Simulation summary

crystal & space group & system & theory & remark & result \\
\hline
monoclinic HfO$_{2}$ & #14 & interstitial rhodium atom, net spin 0 μB at charge +1 and 1 μB at charge 0 & hybrid DFT (HSE06) & one charge is never the lowest (negative U); a lower electronic state was found; the host also self-traps holes; such barriers missed their lab check, and real ones can be far lower & height of the crossing point above the initial-state minimum in the configuration coordinate diagram, hole capture at q = 0 1.60 eV; Marcus barrier height for hole trapping at the defect with charge 0 1.37 eV \\
methylated amorphous SiO$_{2}$ with 2.8 × 10¹⁴ Si-CH$_{3}$/cm² and 1.4 × 10¹⁴ OH/cm² (SiOCH model) & - & reaction O-[C3H9Si]* + Ru(EtCp)2 → O-Ru(EtCp)* + [C3H9Si]EtCp (Ru(EtCp)2 = bis(ethylcyclopentadienyl)ruthenium) at a full inhibitor layer of (diethylamino)trimethylsilane (bound by SiMe3(NEt2) + H* → SiC3H9* + C4H11N; 0.7 per nm²), 1.45 nm² cell, gas at 10 Pa & transition-state theory on r2SCAN+rVV10 & not checked against measurements; from a constrained structure, not a true saddle; one patch of a glass that a learned potential made; the final products' energy is unknown; the slab may have a lower form; with estimated vibrations & log10 of the net rate per site in s⁻¹ at 150 °C, ignoring competing reactions -44.4; log10 of the net rate per site in s⁻¹ at 250 °C, ignoring competing reactions -36.2; log10 of the net rate per site in s⁻¹ at 350 °C, ignoring competing reactions -30.5 \\
Cl-terminated Si$_{0.5}$Ge$_{0.5}$(100)-(2×1) (one Cl per dimer atom) after adsorption of 6.5 O atoms/nm² & - & removal of one surface atom as SiO(g), 1.23 nm² cell & rev-vdW-DF2//r2SCAN+rVV10 & not checked against measurements; a rebuilt layer, which a real surface needn't reach; an upper bound; one random arrangement of the alloy & energy cost of removal at the easiest site found, with any ligands abstracted from the surface 3.42 eV \\
H loss from cyclo[CH$_{2}$CH$_{2}$CH$_{2}$CH$_{2}$CH$_{2}$CH$_{2}$CHCH]* to the surface, giving cyclo[CH$_{2}$CH$_{2}$CH$_{2}$CHCH$_{2}$CH$_{2}$CHCH]* + H*, on Ru(0001) & - & - & optB88-vdW//rev-vdW-DF2 & not checked against measurements & reaction energy at infinite separation of the adsorbed species 0.12 eV \\
PH$_{3}$ adsorbed on H-terminated Si(111), with one H on each top Si atom & - & coverage 0.87 per nm², intact & r2SCAN+rVV10 & not checked against measurements & energy of adsorption, negative when adsorption is favorable -0.12 eV \\
clean (10-10) surface of AlN & - & recoil ejection of N from the surface, kick along the outward normal to the N atom, which has 4 N-Al bonds to the surface and lies 0.84 Å below the highest atom, 0.93 nm² cell at 0 K & PBEsol on r2SCAN geometries & not checked against measurements & energy to remove a neutral N atom to infinity without relaxation 10.34 eV \\
C & Fd-3m & in uniaxial strain normal to (100), lateral lattice held & DFT (r2SCAN) & - & strain energy at 18% tensile strain 538.2 meV/atom; strain energy at 21% tensile strain 712.5 meV/atom; strain energy at 24% tensile strain 904.8 meV/atom; strain energy at 27% tensile strain 1113.1 meV/atom; strain energy at 30% tensile strain 1335.1 meV/atom \\
oxygen interstitial in melt-quenched amorphous InGaZnO$_{4}$ (270 K/ps) & - & at a site where it rests at charge 0 as a peroxide ion, with O bonded to Zn at 2.02 Å, Ga at 2.06 Å, and O bonded to Ga at 1.98 Å, Zn at 2.03 Å & DFT (r2SCAN) & a learned potential made the glass; not checked against measurements, and a related check on crystals missed; the RPA puts such levels lower in energy; one site in one model; includes a lasting rearrangement of the glass & (0/-2) transition level below the conduction band 1.00 eV \\
O vacancy near the amorphous HfO$_{2}$/amorphous InGaZn$_{4}$O$_{7}$ interface & - & 5.5 Å into the amorphous HfO2 from interface 2, total charge +2, reaction: H in the O vacancy + H on a nearby anion → the vacancy + H2 & HISS + transition-state theory with a kT/h prefactor & one path at one site in one model; the H2 is bound to the site; more than one step, with one saddle converged; not checked against measurements & log10 of the reverse-reaction rate per second with zero-point vibrational energy correction, 125 °C 8.5; log10 of the reverse-reaction rate per second with zero-point vibrational energy correction, 400 °C 10.5 \\
amorphous In-Ga-Zn oxide (In:Ga:Zn = 1:1:2) & - & Zn atom (bonded to 4 O; 2.77 Å from the defect) at an O vacancy holding one H (charge +1; as H on metal; the missing O was bonded to 2 In and 2 Zn; nearest metals In at 1.9 Å, Zn at 2.5 Å, In at 2.6 Å, Zn at 3.0 Å and Zn at 3.4 Å) & DFT (r2SCAN) & not checked against measurements; a learned potential made the glass; without the cell's charged background, about 0.2 eV higher per unit of positive charge; with the core hole its sign may differ & Zn 1s binding energy shift in the initial-state approximation, relative to the Zn mean in the pristine film 0.56 eV; Zn 1s BE shift (initial state only, same atom, defective minus pristine) 0.30 eV \\
gaseous WCl(OH)⁺ & - & cation of: chloro(hydroxo)tungsten & ωB97M-V//ωB97X-D3(BJ) & - & spin multiplicity of the ground state 4 \\
amorphous In-Ga-Zn oxide (In:Ga:Zn = 5:1:3) & - & In atom (bonded to 5 O; to 6 O without the defect; 3.33 Å from the defect) at an O vacancy holding two H (charge +2; as one H on metal and a hydroxyl; the missing O was bonded to 3 In and 1 Ga; nearest metals Ga at 1.8 Å, In at 2.3 Å, In at 2.3 Å, In at 2.3 Å and In at 3.5 Å) & DFT (r2SCAN) & such values missed their lab check, which had only other elements; a learned potential made the glass & C_Q(¹¹⁵In) 318 MHz; electric field gradient asymmetry parameter 0.40 \\
B2 MgRh & - & r2SCAN structure & LAK & - & ballistic conductance per unit area across the (001) plane 0.960 ×10¹⁵ S/m²; ballistic conductance per unit area across the (110) plane 0.965 ×10¹⁵ S/m²; ballistic conductance per unit area across the (111) plane 0.997 ×10¹⁵ S/m² \\
PbI + I⁺ + 2e⁻ channel in the electron ionization of gas-phase PbI$_{2}$ & - & - & B2GP-PLYP-D3(BJ)//ωB97X-D3(BJ) & not checked against measurements & thermochemical onset at 0 K 12.65 eV \\
the reaction (CH3)3CN* → CH3C(CH2)(CH3)N* + H* on Si-terminated Mo3Si(110) & - & - & rev-vdW-DF2 & this method missed its lab check & activation barrier relative to the adsorbed reactant 1.34 eV \\
gas-phase dissociative ionization e⁻ + Co(CO)2(NO)(NCMe) → Co(CO)2(NCMe)⁺ + NO + 2 e⁻ & - & NCMe: acetonitrile & ωB97M-V//ωB97X-D3(BJ) & not checked against measurements; spin-contaminated & thermochemical onset at 0 K 7.13 eV \\
cubic SrTiO$_{3}$ & #221 & cubic perovskite structure, in shear on (110) along [001], other stresses relaxed & DFT (r2SCAN) & in r2SCAN the structure is unstable, or nearly so, even before it's strained & ε$_{⊥}$ (normal to the slip plane) at shear strain γ = 21% 1.9 %; ε$_{⊥}$ (normal to the slip plane) at shear strain γ = 24.5% 2.7 %; ε$_{⊥}$ (normal to the slip plane) at shear strain γ = 28% 3.7 %; ε$_{⊥}$ (normal to the slip plane) at shear strain γ = 31.5% 4.8 %; ε$_{⊥}$ (normal to the slip plane) at shear strain γ = 35% 6.2 %; ε$_{⊥}$ (normal to the slip plane) at shear strain γ = 38.5% 7.6 % \\
cubic Cu & #225 & suspended (111)-oriented film, 0.62 nm in thickness,, 3 atomic layers, with 9 N atoms/nm² adsorbed in an ordered layer on the top face & PBEsol on rescaled r2SCAN geometries & - & N(E$_{F}$) per atom of the conductor 0.412 states/(eV atom) \\
gaseous Rh(hfac)(CO) & - & name: carbonyl(hexafluoroacetylacetonato)rhodium & ωB97M-V//ωB97X-D3(BJ) & - & cation relaxation energy (E$_{relaxed}$ − E$_{neutral}$ geometry) -0.24 eV; ΔE for anion relaxation from the neutral equilibrium structure -0.44 eV \\
In$_{2}$O$_{3}$ with an amorphous structure & - & O atom (bonded to 4 In; 3.89 Å from the defect) at an O vacancy holding one H (charge +1; as H on metal; the missing O was bonded to 4 In; nearest metals In at 2.0 Å, In at 2.1 Å, In at 2.4 Å, In at 2.4 Å and In at 3.7 Å) & LAK on r2SCAN geometries & such values missed their lab check; a learned potential made the glass & ¹⁷O quadrupole coupling constant (C_Q) -2.87 MHz \\
magnesium-doped Hf$_{0.5}$Zr$_{0.5}$O$_{2}$, antipolar orthorhombic phase (Pbca), 3.12% of cation sites doped, 1.56% of oxygen sites vacant as compensation & - & clamped to the polar phase's (111) plane at +3% biaxial strain, in its own lowest orientation, one quasi-random Zr16Hf15MgO63 cell & DFT (LDA) & not checked against measurements & calculated band gap E$_{g}$ (counting any defect levels) 3.66 eV \\
ZrO$_{2}$:(Ga,F) in the polar Pca2₁ phase, 6.25% cation-site Ga and 3.12% anion-site F & - & stress-free, one quasi-random Zr30Ga2O62F2 cell & DFT (r2SCAN) & - & average clamped static dielectric constant 25.8; static k value along the long a-axis at fixed strain 21.3; static dielectric tensor component ε$_{22}$ at constant strain 27.6; static relative permittivity ε$_{r}$ along the polar c-axis at constant strain 28.4 \\
H-covered 4H-SiC(0001) & - & neutral Sn atom on Si's site, 0.98 nm² cell & HSE06-D3(BJ)//r2SCAN+rVV10 & r2SCAN+rVV10 missed its lab check & segregation energy from the fifth atomic layer to the top atomic layer (negative if favourable) -0.59 eV; total-energy difference E$_{3}$ − E$_{5}$ for segregation from the fifth to the third atomic layer -0.14 eV \\
hexagonal V$_{2}$GeC & #194 & r2SCAN structure & PBEsol + Boltzmann transport with a constant relaxation time & the same calculation in r2SCAN missed its lab check on Hall coefficients for a constant mean free path; the mean Hall coefficient's sign depends on the scattering that is assumed & weak-field ordinary Hall coefficient at 295 K with the magnetic field along the a axis -1.21 ×10⁻¹⁰ m³/C; ordinary Hall coefficient R$_{0}$ in the low-field limit (T = 295 K, H ∥ c, negative for electrons) -0.221 ×10⁻¹⁰ m³/C; ordinary Hall coefficient R$_{0}$ in the weak-field limit at 295 K, averaged over directions (negative for electron-like carriers) -0.883 ×10⁻¹⁰ m³/C \\
a (110) superlattice of rock-salt MgO and BeO & - & 2 and 1 cation planes in turn, stress-free & HSE06 on r2SCAN+rVV10 geometries & not checked against measurements & energy with respect to 0.667 rock-salt MgO + 0.333 wurtzite BeO 301.6 meV per formula unit \\
monoclinic ZrO$_{2}$ & #14 & rhodium on the zirconium site & DD-RSH-CAM & - & distance between Rh and its nearest neighbor O in the -3 charge state 2.00 Å; off-center distance of the Rh dopant, charge state -3 0.90 Å \\
a shorted capacitor of tetragonal (P4mm) BaTiO3 (001) between NiO2-ended LaNiO3(001) electrodes & - & 17 cation planes thick, ending in BaO, cubic perovskite LaNiO3 strained to fit the film, abrupt single-domain model & LDA on r2SCAN+rVV10 geometries & not checked against measurements; sensitive to spin; a band edge is near the Fermi level in r2SCAN+rVV10, so carriers may spill into the film & electric field across the film thickness (negative when opposing the polarisation) -1.5 MV/cm \\
the reaction Rh(CH3NC(CH3)NCH2)(CO)2* → Rh(CO)2* + CH3NC(CH3)NCH2* on Al/Rh-terminated RhAl(110) & - & - & RPBE//rev-vdW-DF2 & this method puts whole depositions too far uphill & reaction energy at infinite separation of the adsorbed species -0.69 eV \\
dissociation of adsorbed NHCH$_{2}$CH$_{2}$N into adsorbed NCH$_{2}$CH$_{2}$N and H on the Al/Ni-terminated NiAl(110) surface & - & - & rev-vdW-DF2 & - & breaking N-H bond distance at the TS 1.42 Å; magnitude of the imaginary frequency at the transition state in the rigid-slab approximation 1250 cm⁻¹; net atomic Bader charges summed over the adsorbate in the transition state -2.42 e; zero-point energy correction to the forward activation energy -0.21 eV \\
amorphous Ga-Zn oxide (Ga:Zn = 2:1) & - & nearest metal to an H on metal at interstitial H (charge -1) & r2SCAN ΔSCF & not checked against measurements; a learned potential made the glass; most sites include a lasting rearrangement of the glass; most sites probably have a lower form & dispersion (1 s.d.) of gallium 2p core-level shifts among the 4 such sites occupied by gallium 0.31 eV \\
hexagonal TaSi$_{2}$ & #180 & ruthenium on the silicon site & PBEsol on r2SCAN geometries & not checked against measurements & defect formation energy of dissolved Ru, chemical potentials fixed by bulk Ru and bulk Si 1.64 eV \\
amorphous Si$_{3}$N$_{4}$ film surface with NH$_{2}$ and NH site densities of 4.3 and 4.3 nm⁻², respectively & - & reaction Ru(chd)(CO)3 → Ru(chd)(CO)2* + CO (Ru(chd)(CO)3 = tricarbonyl(1,3-cyclohexadiene)ruthenium) at a full inhibitor layer of acetic acid (bound by AcOH + NH2* → C2H3O2* + NH3; 4.3 per nm²), less one molecule per cell,, 1.16 nm² cell, gas at 10 Pa & transition-state theory on r2SCAN+rVV10 & not checked against measurements; an unconfirmed saddle; its edge-sharing tetrahedra may be unusually reactive; one patch of a glass that a learned potential made; the slab has a lower form; with estimated vibrations & log10 of the net rate per site in s⁻¹ at 150 °C, ignoring competing reactions -11.7; log10 of the net rate per site in s⁻¹ at 250 °C, ignoring competing reactions -9.5; log10 of the net rate per site in s⁻¹ at 350 °C, ignoring competing reactions -8.1 \\